adlayer of dmap on Al-terminated Ni2Al3(10-11), 1.93 nm² cell, dmap: 1-dimethylamino-2-propoxide by RPBE//rev-vdW-DF2 (remark: not checked against measurements) => mean formation energy per adsorbate (0.5 per nm², against CH4(g), H2O(g), NH3(g) and H2(g)) 4.25 eV, mean formation energy per adsorbate (1.0 per nm², against CH4(g), H2O(g), NH3(g) and H2(g)) 4.36 eV, mean formation energy per adsorbate (1.6 per nm², against CH4(g), H2O(g), NH3(g) and H2(g)) 4.45 eV, mean formation energy per adsorbate (2.1 per nm², against CH4(g), H2O(g), NH3(g) and H2(g)) 4.52 eV, mean formation energy per adsorbate (2.6 per nm², against CH4(g), H2O(g), NH3(g) and H2(g)) 4.88 eV, mean formation energy per adsorbate (4.1 per nm², against CH4(g), H2O(g), NH3(g) and H2(g)) 5.48 eV
an adlayer of CH3O on Rh(100), 1.16 nm² cell by RPBE//rev-vdW-DF2 => mean formation energy per adsorbate (0.9 per nm², against CH4(g), H2O(g) and H2(g)) 1.45 eV, mean formation energy per adsorbate (2.6 per nm², against CH4(g), H2O(g) and H2(g)) 1.52 eV, mean formation energy per adsorbate (4.3 per nm², against CH4(g), H2O(g) and H2(g)) 1.54 eV, mean formation energy per adsorbate (6.0 per nm², against CH4(g), H2O(g) and H2(g)) 1.58 eV, mean formation energy per adsorbate (6.9 per nm², against CH4(g), H2O(g) and H2(g)) 1.60 eV, mean formation energy per adsorbate (7.7 per nm², against CH4(g), H2O(g) and H2(g)) 1.73 eV
an adlayer of TiCp on Si/Ti-terminated Ti5Si3(0001), 1.44 nm² cell by rev-vdW-DF2 (remark: not checked against measurements) => mean formation energy per adsorbate (2.1 per nm², against Ti(s), CH4(g) and H2(g)) 3.21 eV, mean formation energy per adsorbate (3.5 per nm², against Ti(s), CH4(g) and H2(g)) 3.70 eV
D0₂₃-ZrAl3(110) (Al-terminated) with an adlayer of O atoms, periodic surface cell of 1.47 square nanometres by RPBE//rev-vdW-DF2 (remark: not checked against measurements; the surface itself rearranges; lies above a mixture of thinner and denser layers in rev-vdW-DF2) => mean formation energy per adsorbate (8.2 per nm², against O2(g)) -3.86 eV, mean formation energy per adsorbate (12.2 per nm², against O2(g)) -3.89 eV, mean formation energy per adsorbate (16.3 per nm², against O2(g)) -3.91 eV
adlayer of atomic O on Al/Cu-terminated η2-CuAl(001) (axes b < c < a), periodic surface cell of 1.23 square nanometres by r2SCAN+rVV10//rev-vdW-DF2 (remark: not checked against measurements) => mean formation energy per adsorbate (0.8 per nm², against O2(g)) -3.64 eV
an adlayer of CH3C on Al-terminated NiAl(100), 1.0 nm² cell by rev-vdW-DF2 (remark: not checked against measurements) => mean formation energy per adsorbate (7.0 per nm², against CH4(g) and H2(g)) 2.00 eV, mean formation energy per adsorbate (8.0 per nm², against CH4(g) and H2(g)) 2.06 eV
an adlayer of atomic O on Al/Ru-terminated RuAl(110), 1.01 nm² cell by rev-vdW-DF2 (remark: not checked against measurements; the surface itself rearranges) => mean formation energy per adsorbate (9.9 per nm², against O2(g)) -3.13 eV, mean formation energy per adsorbate (11.8 per nm², against O2(g)) -3.12 eV
adsorbed OH on Al/Cu-terminated θ-CuAl2(101), periodic surface cell of 1.41 square nanometres by r2SCAN+rVV10//rev-vdW-DF2 (remark: not checked against measurements; the surface itself rearranges; lies above a mixture of thinner and denser layers in rev-vdW-DF2) => mean formation energy per adsorbate (2.1 per nm², against H2O(g) and H2(g)) -1.35 eV, mean formation energy per adsorbate (4.3 per nm², against H2O(g) and H2(g)) -1.36 eV, mean formation energy per adsorbate (6.4 per nm², against H2O(g) and H2(g)) -1.42 eV